DFT results

Formula; Space group; Case; Functional; Work function Φ [eV]
AlNiRuTi; P4mm, tetragonal; (110) facet, 8.6 Å film; DFT (PBE); 4.6